Computed values

CdPb2Se3 (P-3m1, no. 164) by GGA-PBEsol → electron effective mass m* 0.22 m₀